PET-OMAD-S (machine-learned potential) run on Rh10SnPb in C2/m finished: formation energy = -0.05 eV per atom
HSE06 run on NiAgAl4 in P4/mmm finished: formation energy = -0.26 eV per atom
r2SCAN-L run on TiPdSi2 in Pmn21 (remark: doubtful: it includes the strain energy of another functional's geometry) finished: formation energy = -0.40 eV per atom
PET-OMat-S (machine-learned potential) run on Cu2GaAlSe4 in I-4 finished: formation energy = -0.55 eV per atom